Computed values

At the SevenNet-0 (machine-learned potential) level, KLaSe2 (#194) shows a C44 of 14.26 GPa, a ν (Hill average) of 0.285, an isotropic aggregate V_P of 3.510 km s⁻¹, a S-wave velocity of the polycrystalline material of 1.923 km s⁻¹ and a Debye temperature from elastic wave velocities of 199.0 K.
At the HSE06 level, stannite Cu2CdSnS4 shows a formation enthalpy of -0.5 eV per atom.
According to r2SCAN, Mn4Zn3GaGe4 (#38) has a unit cell dimension a of 5.434 Å, a lattice constant b of 5.436 Å, a c-axis length of 12.09 Å, a crystal density of 7.216 g/cm3 and a mean distance to the closest neighbouring atom of 2.518 Å.
According to r²SCAN+D3(BJ)-ATM, BaSrSe2O8 (#164) (remark: doubtful) has a direction-averaged hole mass m_h (harmonic mean) of 3.004 m_e.
At the PBEsol level, LaNbSe4 (#88) (remark: doubtful: the cell is unstable against strain in DFT) shows a C11 of 77.78 GPa, a C12 of 47.33 GPa, a C13 of 40.91 GPa, a C33 of 65.65 GPa and a C44 of 6.36 GPa.
At the r2SCAN level, CaAuAg3 (#107) shows a volume per atom of 21 Å^3/atom.
At the r²SCAN+D4 level, RbKHgTe (#119) shows an average ε_∞ of 5.692, a directionally averaged long-wavelength refractive index of 2.386 and a birefringence Δn (n_e − n_o) of 0.000.
According to GAM, Ca2Mg4TeS5 (C2/m) has a mixing enthalpy with respect to P-3m1 CaMg2S3 and P-3m1 CaMg2Te3 of 41.27 meV atom⁻¹.